First-principles data

MnP-type iridium monosilicide by HSE06 (remark: not checked against measurements; the lattice has imaginary phonons at 295 K in one or more functionals) -> ballistic conductance per unit area across the (001) plane 0.298 ×10¹⁵ S/m², ballistic conductance per unit area across the (100) plane 0.163 ×10¹⁵ S/m², ballistic conductance per unit area across the (010) plane 0.674 ×10¹⁵ S/m², ballistic conductance per unit area across the (110) plane 0.587 ×10¹⁵ S/m², ballistic conductance per unit area across the (101) plane 0.222 ×10¹⁵ S/m², ballistic conductance per unit area across the (011) plane 0.623 ×10¹⁵ S/m²
Ti6O (space group P-31m), structure optimized with r2SCAN by r2SCAN -> ballistic conductance per unit area across the (0001) plane 0.477 ×10¹⁵ S/m², ballistic conductance per unit area across the (10-10) plane 0.315 ×10¹⁵ S/m², ballistic conductance per unit area across the (11-20) plane 0.317 ×10¹⁵ S/m², ballistic conductance per unit area across the (10-11) plane 0.440 ×10¹⁵ S/m²